DFT results

We ran PBEsol on Cd replacing Ga (Cd<sub>Ga</sub>) in BaFGaO<sub>4</sub>Sr<sub>2</sub> (I4/mcm) (1 in 4) and found that its net spin moment of the cell is 1 μB and its largest spin moment on one atom is 0.179 μB.
When Se replacing Te (Se<sub>Te</sub>) (next to 2 Hg and 2 Mg) in Hg<sub>2</sub>MgTe<sub>3</sub> (Cm) (1 in 18) is calculated with evGW@r2SCAN, the computed widest gap near the Fermi level is 1.034 eV and the computed gap between filled and empty levels is 1.034 eV.
When a two-dimensional structure of HfSSe<sub>3</sub>Ta (Pm) (1 layer) is calculated with TM (remark: doubtful), the work function is 4.96 eV.
We ran r2SCAN on neutral Li on the In site (Li<sub>In</sub>) in GaInLi<sub>2</sub>Te<sub>4</sub> (I-4) (40-atom cell) and found that its computed widest gap near the Fermi level is 2.047 eV and its computed gap between filled and empty levels is 0.000 eV.
When ordered SnTe<sub>0.75</sub>S<sub>0.25</sub> (Cmc2<sub>1</sub>) is calculated with rev-vdW-DF2, the energy of formation is -0.34 eV/atom.
We ran HLE16 on Al<sub>2</sub>Cu<sub>4</sub>GaInS<sub>8</sub> (Amm2) and found that its hole mass (harmonic mean over directions) is 0.848 m_e and its median energy of the optical transitions is 6.948 eV.
We ran MACE-MPA-0 (machine-learned potential) on BiIn<sub>2</sub>O<sub>6</sub>Sb (R3) and found that its transverse speed of sound in a polycrystal is 1.854 km/s and its elastic Debye temperature is 248.2 K.
We ran r2SCAN+rVV10 on a neutral C interstitial in CoPt6Sn (P4/mmm) (32-atom cell) (remark: doubtful) and found that its net spin moment of the cell is 1.325 μB.
We ran r2SCAN+D3(BJ) on La4SiGeBr4 (P2/m) and found that its bulk modulus is 25 GPa.
When Pd<sub>2</sub>W(100) surface (Immm) (4.1 Å film) is calculated with HSE06 (remark: doubtful), the density of states within about 0.2 eV of the Fermi level is 0.861 states/eV per atom.
When Au<sub>3</sub>Ti<sub>2</sub> (I4/mmm) is calculated with PBEsol, the density of states within about 0.4 eV of the Fermi level is 1.004 states/eV per atom, the spin polarisation near the Fermi level is 7.09 % and the largest spin moment on one atom is 0.254 μB.
We ran HSE06 on Al<sub>3</sub>Mn<sub>2</sub>Ni(110) surface (P4/mmm) (5.9 Å film) (remark: doubtful) and found that its spin polarisation near the Fermi level is -50.87 %.
When BBe<sub>4</sub>(100) surface (P4/nmm) (6.7 Å film) is calculated with PBEsol, the surface energy is 2.21 J/m2.
We ran HSE06 on a neutral Li interstitial (Li<sub>i</sub>) in Si<sub>11</sub>Sn (C222) (48-atom cell, Si-rich) (remark: doubtful: it includes the strain energy of another functional's geometry) and found that its defect formation energy is 0.37 eV.
We ran PBEsol on CuPt<sub>3</sub>Y<sub>2</sub> (P6<sub>3</sub>/mmc) and found that its elastic constant C33 is 277.5 GPa, its elastic constant C44 is 45.16 GPa, its Poisson's ratio (Hill average) is 0.315, its longitudinal speed of sound in a polycrystal is 4.420 km/s, its transverse speed of sound in a polycrystal is 2.297 km/s and its elastic Debye temperature is 293.9 K.
We ran r2SCAN on a neutral vacancy on the Y sublattice (V<sub>Y</sub>) in CRu<sub>2</sub>YZn<sub>2</sub> (P4/mmm) (24-atom cell) and found that its density of states within about 0.4 eV of the Fermi level is 0.481 states/eV per atom.
We ran r2SCAN on a neutral vacancy on the N sublattice (V<sub>N</sub>) (next to 4 Hf and 2 Nb) in CHf<sub>2</sub>N<sub>3</sub>Nb<sub>2</sub> (P4/mmm) (32-atom cell) and found that its density of states within about 0.4 eV of the Fermi level is 0.373 states/eV per atom.
When Cd<sub>3</sub>Mg<sub>4</sub>Se<sub>8</sub>Te<sub>2</sub>Zn<sub>3</sub> (Cm) is calculated with r2SCAN, the computed band gap is 1.14 eV.
We ran BLYP on half-Heusler GePtTi (F-43m) and found that its computed widest gap near the Fermi level is 0.884 eV and its computed gap between filled and empty levels is 0.884 eV.
We ran PBEsol on ordered CoGa<sub>0.75</sub>Al<sub>0.25</sub> (P4/mmm) and found that its density of states within about 0.4 eV of the Fermi level is 0.592 states/eV per atom.
When a neutral vacancy on the Zn sublattice (V<sub>Zn</sub>) in CdMg<sub>2</sub>O<sub>4</sub>Zn (P-4m2) (32-atom cell) is calculated with TM (remark: doubtful), the computed widest gap near the Fermi level is 0.714 eV.
We ran LDA on a neutral Ga-on-In antisite (site 1 of 2) in In2GaBP4 (Pm) (32-atom cell, from the pure elements) (remark: doubtful: it includes the strain energy of another functional's geometry) and found that its defect formation energy is -0.35 eV.
When Nb2Ni (I4/mcm) is calculated with mBEEF, the density of states within about 0.4 eV of the Fermi level is 1.026 states/eV per atom.
When a neutral C interstitial (C<sub>i</sub>) in rocksalt NSc (Fm-3m) (32-atom cell) is calculated with PBEsol, the density of states within about 0.4 eV of the Fermi level is 0.136 states/eV per atom.
We ran r2SCAN on F<sub>6</sub>NaPtRb (P312) and found that its lattice constant a is 5.670 Å and its lattice constant c is 5.911 Å.
We ran AM05 on a slab model of the (001) surface of Ag<sub>8</sub>Cu (about 11 Å thick ({311} on the underlying cubic axes)) and found that its density of states within about 0.2 eV of the Fermi level is 0.282 states/eV per atom.
We ran HISS on the (001) surface of NiSeS (P213) (5.7 Å film) (remark: doubtful: it includes the strain energy of another functional's geometry) and found that its surface energy is -0.58 J/m2.
We ran HISS on Mn substituting for Nb in NbW2Ge2Si4 (Fmm2) (1 in 4) and found that its density of states within about 0.4 eV of the Fermi level is 0.129 states/eV per atom.
When the (001) surface of Mg5Rh6Cu (Immm) (13.0 Å film) is calculated with HSE12, the computed band gap is 0.00 eV.
We ran PET-OMat-S (machine-learned potential) on InLa<sub>8</sub>Mg<sub>2</sub> (C2/m) and found that its bulk modulus is 30 GPa.
When Sn substituting for Zn in orthorhombic ZnSiN2 (Pna21) (1 in 8) is calculated with B3PW91 (remark: doubtful), the computed widest gap near the Fermi level is 2.615 eV.
We ran r2SCAN on the (10-10) surface of MgCd2S3 (P-3m1) (13.1 Å film) and found that its electron affinity is 5.08 eV.